Computed values

| compound | system | theory | remark | average length of the stretching bonds [Å] | k∥ (Cartesian, interatomic, along the bond) [eV/Å²] | H···O hydrogen bond distance [Å] |
|---|---|---|---|---|---|---|
| amorphous SiO2 with 4.1 OH per nm² | band of the O-H stretch of hydrogen-bonded OH bonded to Si (one mode per cell) at the reacting site before the step O-H* + O-HfI3* → (O)2HfI2* + HI (earlier: HfI4 binds at O-H and loses I as HI), 1.5 nm² cell | r2SCAN+rVV10 | one small patch, and a learned potential made the glass | 0.974 | 43.7 | 1.83 |